{"formula": "orthorhombic Gd3 In3 Pd1 Rh5", "sg": "No. 44", "xc": "PET-OMat-S (machine-learned potential)", "remark": "doubtful: the cell is unstable against strain in DFT", "modulus of rigidity (Hill average) [GPa]": 30.78, "VRH Young's modulus [GPa]": 84.92, "Poisson's ratio (Hill)": 0.379, "polycrystalline longitudinal elastic wave velocity vl [km/s]": 3.884, "transverse elastic wave velocity in the polycrystal [km/s]": 1.712, "ΘD (elastic) [K]": 215.9}
{"formula": "cubic Ag1 Ni1 V6", "sg": "No. 200", "xc": "PET-OMat-S (machine-learned potential)", "remark": "without LO-TO splitting", "highest-frequency Γ mode without LO–TO splitting [cm⁻¹]": 297}
{"formula": "orthorhombic chromium tetraboride", "sg": "No. 71", "case": "uniaxial strain ∥ [100]: -0.8%", "xc": "DFT-PBEsol", "remark": "without LO-TO splitting", "highest-frequency Γ mode without LO–TO splitting [cm⁻¹]": 970}
{"formula": "tetragonal Ag1 B1 S2", "sg": "No. 122", "xc": "PET-OMat-S+D3(BJ) (machine-learned potential)", "volume per atom [Å³ per atom]": 15.7}
{"formula": "monoclinic Br1 Cl1 I1 Y1", "sg": "No. 5", "xc": "PET-OMat-S+D3(BJ) (machine-learned potential)", "modulus of rigidity (Hill average) [GPa]": 4.83, "VRH Young's modulus [GPa]": 12.51, "largest normal-mode wavenumber at the simulation cell's Brillouin-zone center [cm⁻¹]": 253.5, "energy of mixing ΔE_mix (reference states: YClBr2 and YClI2, both in space group C2/m) [meV per atom]": 2.615, "Poisson's ratio (Hill)": 0.295}
{"formula": "monoclinic Hg2 Mg3 O5", "sg": "No. 12", "xc": "DFT (r2SCAN)", "mean bond length between the Hg site and its 6 nearest neighbours [angstrom]": 2.408}
{"formula": "In6PAs4Sb", "sg": "P3m1", "xc": "DFT-PBEsol", "volume per atom [Å³ per atom]": 28.7}
{"formula": "tetragonal Ni1 Ta2 W1", "sg": "No. 123", "xc": "HSEsol", "volume per atom [Å³ per atom]": 15.2}